First-principles data

Formula; Space group; Case; Method; Result
HfNiAu; P-6m2, hexagonal; -; r2SCAN meta-GGA; "current spin polarization (I_maj − I_min)/(I_maj + I_min) 0.00 %; smallest principal plasma frequency 4.65 eV; largest principal value of the plasma frequency tensor 5.65 eV; ρλ product 8.7 10⁻¹⁶ Ω m²; ρ0λ along the optimal transport axis 8.1 10⁻¹⁶ Ω m²; (ρλ)_max (worst axis) 10.0 10⁻¹⁶ Ω m²"
AlTi3N2 MAX phase; -; -; r2SCAN, at 300 K with vibrations; mean atomic volume at T = 300 K (r²SCAN, lattice vibrations included) 11.97 Å^3/atom
Na2FeAlSi4O12; C2, monoclinic; -; r2SCAN+U, with HSE06's ε∞; "max. k_t² 0.0 %; piezoelectric voltage coefficient g33 along the direction of its maximum 7.3 mV m/N; highest thin-film figure of merit for energy harvesting (e31,f²/ε) 0.3 GPa; max. thickness-shear k² 0.1 %"
ZnAlAsS; Pmn2_1, orthorhombic; temperature: 300, grain: 20; HSE06 hybrid DFT; HSE06 κph(300 K) along the crystallographic c axis from the Peierls–Boltzmann equation 17.17 W/(m K)
Sr3Pd2Au3; Cmcm, orthorhombic; -; r2SCAN meta-GGA; "hyperbolic window width ΔE 0.00 eV; chroma C* 4; CIE 1976 lightness (L*) 71; CIE a* 3; yellowness (b*) 2; plasma energy (minimum over polarisation directions) 2.66 eV"
Sr3Pd2Bi3; Cmcm, orthorhombic; -; r2SCAN+rVV10; "crystal density 8.03 g/cm^3; energy above the convex hull of competing phases 7 meV atom⁻¹; cohesive energy Ec 3.67 eV/atom; total density of states (TDOS) at EF 0.32 per eV per atom"
MnAs2O6; P-31m; (10-12) surface; r2SCAN+U; surface energy γ 0.90 J m-2
Sc2TiN3; P-3m1, trigonal; element: Ti; r2SCAN, harmonic; RMS displacement of Ti along one axis at 298 K (r2SCAN) 0.059 Å
Ca11(CN2)2N6; P4_2/mnm, tetragonal; -; r2SCAN meta-GGA; K0 76 GPa
Ba4ZrO6; R-3c, rhombohedral; temperature: 900, bands: hse06, doping: 19; Boltzmann transport at a constant relaxation time (r2SCAN's bands fitted to HSE06's, with spin-orbit coupling); "p-type Seebeck coefficient S (10¹⁹ cm⁻³, 900 K, CRTA) 557 uV/K; conductivity effective mass m*c for 10¹⁹ cm⁻³ p-type doping at 900 K 5.29 mₑ; p-type complexity factor Nv*K* at 900 K and p = 10¹⁹ cm⁻³ 0.3; (S²σ)_max for hole doping (CRTA, τ = 10 fs, T = 900 K) 13.4 μW/(cm K²); p-type PF_max (best axis, 900 K, τ = 10 fs) 24.3 μW/(cm K²); p-type power factor anisotropy at 900 K (best-axis peak over worst-axis value at the same doping) 3.1"
Sr4GaSn3; Amm2; -; Meep, on r2SCAN; "wire-grid polarisation extinction ratio for 193 nm light 10.8 dB; pass-axis transmittance of the wire grid at 193 nm 24 %"
tetragonal LiYF4; -; temperature: 300, grain: 20, mass of: Li, mass: 1.0; Boltzmann equation in r2SCAN, with Li's mass set to 1; "average lattice thermal conductivity at 300 K (BTE, r2SCAN) with the atomic mass of one element changed 6.44 W/(m K); maximum directional κL at 300 K from the r2SCAN phonon Boltzmann transport equation with one element's mass modified 7.45 W/(m K); minimum over directions of the lattice thermal conductivity κl at 300 K from r2SCAN Boltzmann transport with mass substitution on one element 5.93 W/(m K); κ_lat anisotropy ratio (max/min) at 300 K from the r2SCAN phonon BTE with mass substitution on a single element 1.25; direction-averaged κL at 300 K without isotope scattering (r2SCAN phonon BTE, modified atomic mass for one element) 6.44 W/(m K); r²SCAN BTE mode-averaged phonon linewidth normalized by frequency at 300 K with mass substitution on one element 1.78 %"